tetragonal CaMgGa3(100) surface in I-4m2, 8.5 Å film by r2SCAN+D4 => surface energy 1.0 J m⁻²
Cs2TiF6 in Fm-3m, (110) surface, 6.4 Å film by HISS+SOC (remark: doubtful: it includes the strain energy of another functional's geometry) => surface energy 0.1 J m⁻²
cubic protactinium dioxide(111) surface in Fm-3m, 12.5 Å film by DFT (PBEsol) => surface energy 1.1 J m⁻²
orthorhombic K3NbO2S2(110) surface in Fmm2, 6.9 Å film by DFT (PBEsol) => surface energy 0.3 J m⁻²